First-principles data

monoclinic HfO2 [P21/c], Mg on Hf's site next to N on O's site, charge 0, spin 1/2, on the O site with 3 Hf at a mean 2.08 Å, about C1 symmetry, nucleus: Hf with 7 O at 2.05 to 2.25 Å, 3.02 Å from the atom with the most spin
functional: HSE
remark: the isotropic part lacks core polarization
isotropic ¹⁷⁷Hf hyperfine coupling a: 21.8 MHz
axial ¹⁷⁷Hf hyperfine coupling b (A∥ = a + 2b): 2.25 MHz